r2SCAN+rVV10 with HSE06 band edges predicts that Rh (100)/1L-WS<sub>2</sub> (remark: this method failed a lab check: a barrier's change between two contacts, against spectra) has a Schottky barrier Φ<sub>n</sub> of 0.969 eV and a Schottky barrier Φ<sub>p</sub> of 1.097 eV.